DFT results

With r²SCAN on HSE06 geometries, we obtain for the vacancy-indium pair (VZn–InZn) in ZnO (zinc oxide) (charge +1, spin 1, about Cs symmetry, nucleus: O with 3 Zn at 2.00 to 2.02 Å, with the most spin, mean of 2 alike) (remark: in a test radical the isotropic part was over 25% off the all-electron value) an isotropic ¹⁷O hyperfine constant A<sub>iso</sub> of -35.7 MHz and an anisotropic ¹⁷O hyperfine coupling constant b (A∥ = a + 2b) of -42.5 MHz.